Computed values

Ca2Mg2SiGe5 (Pm)
functional: OFR2
remark: doubtful: it includes the strain energy of another functional's geometry
ΔE_f: -0.21 eV per atom

Na2HgGeTeSSe2 (P1)
functional: GGA-PBEsol
ΔE_f: -0.53 eV per atom